GGA-PBEsol gives orthorhombic Ir2Ta in Pnma, No. 62 a lowest zone-centre optic mode frequency (negative when imaginary) of 88.22 1/cm.
AM05 predicts that monoclinic MgCdScN in P21/m, No. 11 (Pm site ordering, fraction of unlike pairs = 56%) (remark: doubtful: it includes the strain energy of another functional's geometry) has an energy relative to the P2/m ordering of 0.955 meV atom⁻¹.
GGA-PBEsol gives tetragonal Ca2CoPtN in P4/mmm, No. 123 (remark: without LO-TO splitting) a highest phonon wavenumber at q = 0 (without LO–TO splitting) of 921 1/cm.
r²SCAN predicts that trigonal AuAgCo2In2 in P3m1, No. 156 has a volume per atom of 17 A^3/atom.